Computed values

Crystal; Space group; Case; Functional; Remark; Result
splitting of Si(OH)3–CH3 (a cluster mimicking low-k organosilica) at the Si–C bond by HF and H3O⁺ acting together in water; -; with 3 extra water molecules treated explicitly, 1 mol L⁻¹ preassembled etchant, via an associative pathway; r²SCAN-D4/SMD//B3LYP-D4; this method missed its lab check; "ΔG of the reactant complex vs. separated reactants (25 °C) 16.9 kJ/mol; free energy of activation from the separated reactants to the first transition state at 25 °C (Si–F bond formation with 3 hydrogen transfers) 60.6 kJ/mol; Gibbs free energy of the intermediate (adduct) relative to the separated reactants at 25 °C 21.6 kJ/mol; ΔG(TS2) vs. separated reactants (Si–C scission, 2 H transfers, 25 °C) 142.4 kJ/mol; relative free energy of the product complex (PC) at 25 °C, with the sum of the isolated reactants set to zero -90.0 kJ/mol"
wurtzite ZnO; P63mc; N on O's site next to Sn on Zn's site, charge +1, atom: Sn with 1 N at 1.97 Å and 3 O at 2.00 to 2.02 Å, part of the defect; HSE06 ΔSCF on r²SCAN geometries; such values missed their lab check, which had only other elements; Sn 3d core-level binding energy shift relative to substitutional Sn on the Zn site in charge state +2 -1.16 eV